First-principles data

| compound | system | theory | remark | log₁₀ of the uptake-rate ratio of oxidized TiN to SiO2 at 150 °C |
|---|---|---|---|---|
| TiN(111), with a full layer of O in the places of the next N, and H on one O in three versus amorphous SiO2 with 4.1 OH per nm² | initial uptake of HfCl4 after the inhibitor acetic acid (100 Pa; a layer with a one-molecule gap in each cell wherever it stays), precursor at 10 Pa | transition-state theory on rev-vdW-DF2//r2SCAN+rVV10 (no better than guessing on published processes) | this method missed its lab check on sticking probabilities; first steps on ideal surfaces, not a film's selectivity; one patch of a glass that a learned potential made; the slab has a lower form; this approach missed its lab check on selectivity; uptake on SiO2 may be too low; uptake on oxidised TiN is rough | 1.4 |